Crystal & System & Theory & Remark & Result \\
\hline
OH-terminated monoclinic HfO$_{2}$(-111) (2.3 terminal and 2.3 bridging OH nm⁻²) & reaction Mo(CO)6 → MoC6O6* (in which the surface's O-H bond parts), 1.31 nm² cell & r2SCAN+rVV10 & this method missed its lab check on barriers & reaction barrier from the adsorbed state 0.58 eV; saddle-point energy relative to the isolated reactants -0.35 eV \\
(101) face of α-cristobalite (SiO$_{2}$) bearing 4.9 silicon–hydrogen bonds per square nanometer & reaction Ru(PhEt)(Et-chd) → Ru(PhEt)* + Et-chd (with further changes of bonds; Ru(PhEt)(Et-chd) = (1-ethyl-1,4-cyclohexadiene)(ethylbenzene)ruthenium), 1.63 nm² cell & rev-vdW-DF2//r2SCAN+rVV10 & r2SCAN+rVV10 missed its lab check on barriers; a lower path may exist; from a constrained structure, not a true saddle & reaction barrier from the adsorbed state 1.57 eV; saddle-point energy relative to the isolated reactants 0.97 eV \\
bare WC(0001), ending in W & reaction Hf(NMe2)4 → C8H23HfN4* + H* (by C-H scission; Hf(NMe2)4 = tetrakis(dimethylamido)hafnium) at a full inhibitor layer of aniline (bound by aniline → C6H6N* + ½ H2; 3.4 per nm²), less one molecule per cell,, 0.88 nm² cell & optB88-vdW//r2SCAN+rVV10 & not checked against measurements; crowded by its periodic images; the layer has a lower form & reaction barrier from the adsorbed state 0.54 eV \\
Ru(C$_{6}$H$_{6}$)(chd)-exposed amorphous TiO$_{2}$ (4.1 OH·nm⁻²) carrying O-Ru(C$_{6}$H$_{6}$)(chd·H)* from reaction with O-H* & reaction Ru(C6H6)(chd·H)* + H2 → RuH(C6H6)* + chd·H2, 1.46 nm² cell & optB88-vdW//r2SCAN+rVV10 & not checked against measurements; a lower path may exist; one patch of a glass that a learned potential made & reaction barrier from the adsorbed state 1.08 eV; saddle-point energy relative to the isolated reactants 0.95 eV \\
Cu(100) with 0.5 ML Cl in fourfold hollows, c(2×2) & reaction RuO4 → RuO3* + O*, 1.01 nm² cell & rev-vdW-DF2//r2SCAN+rVV10 & r2SCAN+rVV10 missed its lab check on barriers; a higher saddle may lie on the way; other bonds change too; the saddle may be that of another motion & reaction barrier from the adsorbed state 0.84 eV; saddle-point energy relative to the isolated reactants 0.58 eV \\
bare Co(0001) & reaction C2H5O* + H2O → EtOH + OH* at a full inhibitor layer of ethanol (bound by EtOH → C2H5O* + ½ H2; 5.4 per nm²), 1.47 nm² cell & RPBE//r2SCAN+rVV10 & r2SCAN+rVV10 missed its lab check on layers' densities and losses; includes a rearrangement of the surface; the top comes before the co-reactant splits & reaction barrier from the adsorbed state 0.14 eV \\
amorphous Si3N4 with 4.3 NH2 and 4.3 NH per nm² & reaction N-H* + Ru(EtCp)2 → N-Ru(EtCp)* + EtCpH (Ru(EtCp)2 = bis(ethylcyclopentadienyl)ruthenium) at a full inhibitor layer of 1,2-ethanedithiol (bound by ethanedithiol + NH2* → C2H5S2* + NH3; 3.4 per nm²), 1.16 nm² cell & rev-vdW-DF2//r2SCAN+rVV10 & not checked against measurements; an unconfirmed saddle; crowded by its periodic images; its edge-sharing tetrahedra may be unusually reactive; one patch of a glass that a learned potential made; the reference layer relaxed to a lower form; the slab has a lower form & reaction barrier from the adsorbed state 3.33 eV \\
H-terminated Ru(0001) with one H atom in every fcc hollow & reaction MoF6 → MoF5* + F*, 1.01 nm² cell & optB88-vdW//r2SCAN+rVV10 & r2SCAN+rVV10 missed its lab check on barriers; a structure isn't fully relaxed; the saddle may be that of another motion & reaction barrier from the adsorbed state 1.64 eV \\